Calculated properties

- Sc2Ni3Si4 [Cmce]: r2SCAN shear modulus 79 GPa, Young's modulus 203 GPa
- SnHgCuAgSe4 [I-4]: r2SCAN shear modulus 16 GPa, Young's modulus 45 GPa
- SnGeS3 [P21/c]: r²SCAN+rVV10 shear modulus 16 GPa, Young's modulus 37 GPa
- Rb2CsSb2Cl9 [P-3m1]: r²SCAN+rVV10 shear modulus 8 GPa, Young's modulus 21 GPa
- Ni5Ge2 [P6_3cm]: r2SCAN shear modulus 49 GPa, Young's modulus 136 GPa
- Pt6CdZn3 [P21/m]: r2SCAN shear modulus 59 GPa, Young's modulus 162 GPa
- ZrCu2Se2S [C2/m]: r2SCAN shear modulus 24 GPa, Young's modulus 63 GPa
- V4Ag3O12 [P1]: r2SCAN shear modulus 23 GPa, Young's modulus 62 GPa
- manganese selenate [Pnma]: r²SCAN+U+rVV10 shear modulus 32 GPa, Young's modulus 82 GPa
- 1T-niobium diselenide: r²SCAN+rVV10 shear modulus 30 GPa, Young's modulus 73 GPa
- CrW12Mo11O48 [Cmmm]: r²SCAN+U shear modulus 101 GPa, Young's modulus 265 GPa
- Co4LaCaAs4 [P4/mmm]: PBEsol shear modulus 50 GPa, Young's modulus 129 GPa
- Cu2CdGeTe3Se [Cm]: r2SCAN shear modulus 23 GPa, Young's modulus 61 GPa
- Pd4BaLi8 [I4/mmm]: r2SCAN shear modulus 17 GPa, Young's modulus 44 GPa
- RuNiLiSi [F-43m]: r2SCAN shear modulus 114 GPa, Young's modulus 286 GPa
- Hf12Ca7BaO32 [Cm]: r2SCAN shear modulus 52 GPa, Young's modulus 136 GPa
- Rh3Y2Ge [R-3m]: r2SCAN shear modulus 55 GPa, Young's modulus 147 GPa
- wurtzite gallium arsenide [P6_3mc]: r²SCAN+rVV10 shear modulus 47 GPa, Young's modulus 117 GPa; vs expt.: GaAs (F-43m): Young's modulus 119 GPa (single crystal); GaAs (zincblende, F-43m): shear modulus 48.8 GPa (isotropic polycrystal average)
- Y2AuGe [Amm2]: PBEsol shear modulus 47 GPa, Young's modulus 120 GPa
- NbSiO4 [I4_1/amd]: r2SCAN shear modulus 87 GPa, Young's modulus 230 GPa
- ScLiTe2 [P-3m1]: r²SCAN+rVV10 shear modulus 27 GPa, Young's modulus 67 GPa
- CdZn4TeSe4 [Imm2]: r2SCAN shear modulus 25 GPa, Young's modulus 66 GPa
- Y2Cu2Zn [Immm]: PBEsol shear modulus 24 GPa, Young's modulus 66 GPa
- CuPt [P4/mmm]: r2SCAN shear modulus 64 GPa, Young's modulus 176 GPa